{"formula": "MgZn2Se3", "sg": "I-4m2", "xc": "vdW-DF3-opt1", "calculated electronic band gap [eV]": 1.43}
{"formula": "orthorhombic Cu3AsS4", "case": "Sb_Cu center (site 1 of 2), site fraction 1/12", "xc": "PBEsol", "density of states N(E) averaged over approximately E_F ± 0.4 eV [states/eV per atom]": 0.244}
{"formula": "In2HfO5(001) surface", "sg": "Cmcm", "case": "16.1 Å thick film", "xc": "PBEsol", "VBM depth below vacuum [eV]": 6.13}
{"formula": "MgScGa6", "sg": "P4/mmm", "case": "Pb_Ga center (site 1 of 2), site fraction 1/24", "xc": "PBEsol", "energy of substitution [eV]": 0.74}